monoclinic ZrO2 [P21/c], substitutional vanadium impurity at the zirconium site, charge +2, spin 1/2, about C1 symmetry, nucleus: O with 1 V at 1.85 Å and 3 Zr at 2.32 to 2.89 Å, 2.42 Å from the atom with the most spin by HSE06 (remark: a lower, rearranged state exists) -> ¹⁷O principal hyperfine coupling constant (smallest in magnitude) -4.39 MHz, oxygen-17 hyperfine interaction tensor eigenvalue with the middle absolute value -5.47 MHz, oxygen-17 hyperfine interaction tensor eigenvalue farthest from zero -61.9 MHz, core spin-polarisation contribution to A_iso(¹⁷O) 16.9 MHz
amorphous indium gallium oxide with an atomic In:Ga ratio of 2:1, H atom (neighbours Ga at 1.69 Å (which has 4 O), In at 2.19 Å (5 O); nearest O at 2.38 and 2.42 Å) at interstitial H (charge -1; as H on metal; nearest metals Ga at 1.7 Å, In at 2.2 Å, In at 2.8 Å, Ga at 2.9 Å and Ga at 3.1 Å) by r²SCAN (remark: such values missed their lab check, which had only other elements; a learned potential made the glass; the structure isn't a minimum in HSE06; usually not the lowest form at this charge) -> nuclear quadrupole coupling constant C_Q of ²H 0.060 MHz, η (EFG) 0.15
a single Ag adatom on 4H-SiC(0001), with one H on each top Si atom by HSE06+D3(BJ)//r²SCAN+rVV10 (remark: the same calculation in r2SCAN+rVV10 missed its lab check on metal adatoms) -> energy change on adsorbing an isolated atom on the surface (negative if bound) -0.373 eV
a single Mn adatom at an A step (with a square microfacet) of Re(0001) by PBEsol (remark: the same calculation in r2SCAN+rVV10 missed its lab check on metal adatoms; functionals disagree on its spin) -> ΔE_ads at the bottom of the step, from the free atom (negative for exothermic adsorption) -4.717 eV